Computed values

With HSE, we obtain for CuAl2-type AgIn2 (remark: doubtful) an electronic DOS in a window of about ±0.4 eV centered on the Fermi energy of 0.318 states/eV per atom. Calculations on zinc incorporated on the indium sublattice in Sc3AuIn2 [P4/mmm] (1 in 8) with WC (remark: doubtful: it includes the strain energy of another functional's geometry) yield a substitution energy of 0.3 eV. Calculations on LiFeHfTiO6 [R3] with GGA-PBEsol yield an elastic stiffness constant C44 of 42.31 GPa, a highest phonon frequency at q = 0 for the cell used in the calculation of 703.0 cm⁻¹, a maximum local spin moment of 3.810 μ_B, an alloy formation enthalpy from the R3 parent compounds LiFeTi2O6 and LiFeHf2O6 of -0.104 meV/atom, a Poisson's ratio (Voigt–Reuss–Hill average) of 0.323 and a vL (polycrystal) of 6.012 km s⁻¹. With r²SCAN, we obtain for tin incorporated on the gallium sublattice in Ba3Ga2Ge2 [Immm] (1 in 10) an electronic DOS in a window of about ±0.4 eV centered on the Fermi energy of 0.372 states/eV per atom.